Within GGA-PBEsol, PdSnF6 (R-3) (+1.5% biaxial (0001) strain at constant perpendicular cell length) is found to have a wavenumber of the lowest-lying optical phonon at the Brillouin zone centre (negative if imaginary) of 45.20 cm⁻¹.
Within GGA-PBEsol, MnRh2Sb (Fm-3m) (in the MnCo2Sb lattice) is found to have a wavenumber of the lowest-lying optical phonon at the Brillouin zone centre (negative if imaginary) of 118.4 cm⁻¹.
ordered Hg0.5Zn0.5Se0.75Te0.25 (Cm) ((001) biaxial strain, ε = +2.4%) was studied in BEEF-vdW, where its wavenumber of the lowest-lying optical phonon at the Brillouin zone centre (negative if imaginary) equals 22.35 cm⁻¹.
Ga3PSb2 (P3m1) was studied in PET-OMat-S (machine-learned potential), where its wavenumber of the lowest-lying optical phonon at the Brillouin zone centre (negative if imaginary) equals 38.29 cm⁻¹.
Ba2ZrSnO6 (Fm-3m) was studied in GGA-PBEsol, where its wavenumber of the lowest-lying optical phonon at the Brillouin zone centre (negative if imaginary) equals 58.29 cm⁻¹.
Within GGA-PBEsol, Ga3AlNAs3 (Pm) (+0.5% biaxial strain in the (001) plane) is found to have a wavenumber of the lowest-lying optical phonon at the Brillouin zone centre (negative if imaginary) of 45.57 cm⁻¹.
Within GGA-PBEsol, HgMn3S2Te2 (R3m) (remark: not the ground state) is found to have a wavenumber of the lowest-lying optical phonon at the Brillouin zone centre (negative if imaginary) of 21.33 cm⁻¹.
Within HSE06+D3(BJ), InGa5Te3Se3 (Cm) is found to have a wavenumber of the lowest-lying optical phonon at the Brillouin zone centre (negative if imaginary) of 44.33 cm⁻¹.
ordered In0.25Al0.75P0.5Sb0.5 (R3m) was studied in PET-OMAD-S (machine-learned potential), where its wavenumber of the lowest-lying optical phonon at the Brillouin zone centre (negative if imaginary) equals 38.66 cm⁻¹.
MgSnO3 (P21/m) (-1.5% biaxial strain in the (001) plane) was studied in HSE06+D3(BJ), where its wavenumber of the lowest-lying optical phonon at the Brillouin zone centre (negative if imaginary) equals 85.31 cm⁻¹.
SnS2 (Fd-3m) was studied in LDA, where its wavenumber of the lowest-lying optical phonon at the Brillouin zone centre (negative if imaginary) equals 59.32 cm⁻¹.
ordered Mg0.5Cd0.25Zn0.25Te (P-4m2) was studied in LDA+U, where its wavenumber of the lowest-lying optical phonon at the Brillouin zone centre (negative if imaginary) equals 32.43 cm⁻¹, its direction-averaged optical dielectric constant equals 7.109, its direction-averaged n(0) equals 2.666 and its signed birefringence (nε − nω) equals -0.025.
Within r²SCAN, LiBrF4 (I-4) is found to have a wavenumber of the lowest-lying optical phonon at the Brillouin zone centre (negative if imaginary) of 122.7 cm⁻¹, a direction-averaged optical dielectric constant of 2.287, a direction-averaged n(0) of 1.512 and a signed birefringence (nε − nω) of -0.270.
Within r²SCAN, Cs2SnCl2Br2 (I4/mmm) (remark: doubtful) is found to have a wavenumber of the lowest-lying optical phonon at the Brillouin zone centre (negative if imaginary) of -74.68 cm⁻¹.
B4P2AsSb (R3m) was studied in GFN1-xTB (tight binding), where its wavenumber of the lowest-lying optical phonon at the Brillouin zone centre (negative if imaginary) equals 81.42 cm⁻¹.
Within MACE-MPA-0 (machine-learned potential), ordered BaZnSi0.5Ge0.5 (P-6m2) (in the Ba2Zn2SiSn lattice) is found to have a wavenumber of the lowest-lying optical phonon at the Brillouin zone centre (negative if imaginary) of 56.78 cm⁻¹.
Within GGA-PBEsol, CdMg2S2Se (R3m) is found to have a wavenumber of the lowest-lying optical phonon at the Brillouin zone centre (negative if imaginary) of 43.47 cm⁻¹, a direction-averaged optical dielectric constant of 5.085 and a direction-averaged n(0) of 2.255.
Within PET-MAD-S 1.6+D3(BJ) (machine-learned potential), Ba5Sb4O15 (P-3m1) is found to have a wavenumber of the lowest-lying optical phonon at the Brillouin zone centre (negative if imaginary) of 64.53 cm⁻¹.
Mg2GeSiAs4 (I-4) was studied in HSE, where its wavenumber of the lowest-lying optical phonon at the Brillouin zone centre (negative if imaginary) equals 80.14 cm⁻¹.
Within GGA-PBEsol, BeZn3Te4 (Pm) is found to have a wavenumber of the lowest-lying optical phonon at the Brillouin zone centre (negative if imaginary) of 41.79 cm⁻¹, a direction-averaged optical dielectric constant of 8.433 and a direction-averaged n(0) of 2.904.
Hf5C2Ge2Sn (R3m) was studied in PET-MAD-S 1.6 (machine-learned potential), where its wavenumber of the lowest-lying optical phonon at the Brillouin zone centre (negative if imaginary) equals -47.46 cm⁻¹.
Within LDA, Ta2Si (P-3m1) (-3% biaxial strain in the (10-10) plane) is found to have a wavenumber of the lowest-lying optical phonon at the Brillouin zone centre (negative if imaginary) of 128.0 cm⁻¹.
Within GGA-PBEsol, IrAl2 (Immm) is found to have a wavenumber of the lowest-lying optical phonon at the Brillouin zone centre (negative if imaginary) of 172.6 cm⁻¹.
V2B3 (Cmcm) ((001) biaxial strain, ε = -1%) was studied in GGA-PBEsol, where its wavenumber of the lowest-lying optical phonon at the Brillouin zone centre (negative if imaginary) equals 203.6 cm⁻¹.
CaLa2Te3 (P-3m1) was studied in AM05, where its wavenumber of the lowest-lying optical phonon at the Brillouin zone centre (negative if imaginary) equals 75.41 cm⁻¹.
Within GGA-PBEsol, AlP (P42/mnm) ((100) biaxial strain, ε = +3%) is found to have a wavenumber of the lowest-lying optical phonon at the Brillouin zone centre (negative if imaginary) of 54.91 cm⁻¹.
Ag2CaO4 (I41/a) was studied in r²SCAN, where its wavenumber of the lowest-lying optical phonon at the Brillouin zone centre (negative if imaginary) equals 131.2 cm⁻¹, its lattice thermal conductivity (κxx + κyy + κzz)/3 at 300 K equals 11.57 W/(m·K), its phonon thermal conductivity perpendicular to the c-axis at 300 K equals 11.16 W/(m·K), its lattice thermal conductivity κL along c at 300 K equals 12.40 W/(m·K) and its Tr(κL)/3 at 300 K with zero isotopic mass variance equals 11.67 W/(m·K).
Within r²SCAN, RbMgSb (P4/nmm) (P = 1 GPa) is found to have a wavenumber of the lowest-lying optical phonon at the Brillouin zone centre (negative if imaginary) of 65.75 cm⁻¹, a direction-averaged optical dielectric constant of 6.518 and a direction-averaged n(0) of 2.553.
skippenite (Bi2Se2Te) (R-3m) was studied in LDA, where its wavenumber of the lowest-lying optical phonon at the Brillouin zone centre (negative if imaginary) equals 49.59 cm⁻¹.
Within GGA-PBEsol, Ir6Zn3ZrAl2 (Immm) ((100) biaxial strain, ε = +1.5%) is found to have a wavenumber of the lowest-lying optical phonon at the Brillouin zone centre (negative if imaginary) of 85.08 cm⁻¹.
CaZnAl (P-62m) was studied in PET-MAD-S 1.6 (machine-learned potential), where its wavenumber of the lowest-lying optical phonon at the Brillouin zone centre (negative if imaginary) equals 100.2 cm⁻¹.
Within GGA-PBEsol, MgP4O8 (P-1) is found to have a wavenumber of the lowest-lying optical phonon at the Brillouin zone centre (negative if imaginary) of -412.9 cm⁻¹.